DFT results

formula  space group  system  method  calculated smallest direct gap [eV]
MgK2SnS4  P-42m, tetragonal  lattice parameters set to MgAg2SnS4 values  LDA  1.489